Simulation summary

formula  symmetry  theory  d<sub>NN</sub>(Rh–O) [Å]  d<sub>NN</sub>(Ag–O) [Å]
Ag<sub>2</sub>O<sub>8</sub>Rh<sub>3</sub>  No. 12  r2SCAN  1.93  2.21